{"formula": "FLaO₃Se", "sg": "P2₁/m", "xc": "r2SCAN meta-GGA", "specific heat capacity at constant volume c_V (T = 298 K) [J/(g K)]": 0.426}
{"formula": "ordered Hf₀.₅Zr₀.₅O₂", "sg": "P2₁", "xc": "r2SCAN meta-GGA", "specific heat capacity at constant volume c_V (T = 298 K) [J/(g K)]": 0.338}
{"formula": "BeCdTe₂", "sg": "Pna2₁", "xc": "r²SCAN+rVV10", "specific heat capacity at constant volume c_V (T = 298 K) [J/(g K)]": 0.241}
{"formula": "Cs₂NaP₂Sc", "sg": "Ibam", "xc": "r²SCAN+rVV10", "specific heat capacity at constant volume c_V (T = 298 K) [J/(g K)]": 0.356}
{"formula": "BFMg₂O₃", "sg": "Pnma", "xc": "r2SCAN meta-GGA", "specific heat capacity at constant volume c_V (T = 298 K) [J/(g K)]": 0.919}
{"formula": "NASICON-type Ge₃Hf₂Na₄O₁₂", "xc": "r2SCAN meta-GGA", "specific heat capacity at constant volume c_V (T = 298 K) [J/(g K)]": 0.476}
{"formula": "CdMg₁₄O₁₆Zn", "sg": "Pmmm", "xc": "r2SCAN meta-GGA", "specific heat capacity at constant volume c_V (T = 298 K) [J/(g K)]": 0.784}
{"formula": "Sr2Cu2CoO2S2", "sg": "I4/mmm", "xc": "r2SCAN meta-GGA", "specific heat capacity at constant volume c_V (T = 298 K) [J/(g K)]": 0.445}
{"formula": "Fe4O3F5", "sg": "Cmcm", "xc": "r²SCAN+U", "specific heat capacity at constant volume c_V (T = 298 K) [J/(g K)]": 0.665}
{"formula": "Ca₃Lu₄O₉", "sg": "R3", "xc": "r2SCAN meta-GGA", "specific heat capacity at constant volume c_V (T = 298 K) [J/(g K)]": 0.342}
{"formula": "In₂Se₃", "sg": "Imm2", "xc": "r²SCAN+rVV10", "specific heat capacity at constant volume c_V (T = 298 K) [J/(g K)]": 0.256}
{"formula": "LaO₂Rb", "sg": "R3̄m", "xc": "r2SCAN meta-GGA", "specific heat capacity at constant volume c_V (T = 298 K) [J/(g K)]": 0.353}